Compound, Space group, Theory, Remark, Formation energy [eV atom⁻¹]
monoclinic Pd₈Sn₂Bi, C2/m, SevenNet-0 (machine-learned potential), -, -0.41
orthorhombic Mn₂Fe₃Ga₃, Pmmm, rMS-RPBEl, doubtful: it includes the strain energy of another functional's geometry, -0.20
rhombohedral VWO₂, R3̄m, r²SCAN, -, -1.61
rhombohedral HfTiC, R3m, SevenNet-l3i5 (machine-learned potential), -, -0.71
monoclinic C₃H₃BrN₂O₃, P2₁/m, rVV10, -, -0.15
hexagonal ZrTaGaC, P6̄m2, PET-OMat-S (machine-learned potential), -, -0.65
hexagonal Ba₂AgNiSb₂, P6̄m2, rev-vdW-DF2, doubtful: it includes the strain energy of another functional's geometry, -0.69
trigonal CuSc₂AlO₅, P3m1, RPA@r²SCAN, -, -2.80
orthorhombic Mo₅Ag₃, Cmm2, RPA@r²SCAN, -, 0.30
monoclinic ZrMoSn₂S₈, C2/m, AM05, doubtful: it includes the strain energy of another functional's geometry, -0.68
Na2SnMoN4, I-4, PET-OMat-S (machine-learned potential), -, -0.30
orthorhombic LuSc₃In₂F₁₄, Imm2, PET-MAD-S 1.6 (machine-learned potential), -, -3.81
cubic MnIr₂Sn, Fm3̄m, HSE06, doubtful: it includes the strain energy of another functional's geometry, -0.45
InAl2B2Sb4As, Imm2, MACE-MPA-0 (machine-learned potential), -, 0.12
orthorhombic MoIr₂Co, Amm2, vdW-DF2, doubtful: it includes the strain energy of another functional's geometry, -0.13
rhombohedral Na₄Co₃IrTe₈, R3̄m, r²SCAN+rVV10, -, -0.28